Calculated properties

a free-standing (111) film of 5 cation layers cut from monoclinic (P21/c) Hf0.5Zr0.5O2, Hf and Zr in alternate planes, with 3 HCl taken up on each face per 49 Å² cell / r2SCAN+rVV10 (remark: the same calculation in HSE06 missed its lab check; sensitive to the arrangement of H; the k-mesh can miss a band edge) / ionisation energy I from bulk E_v (mean of top and bottom faces): 9.05 eV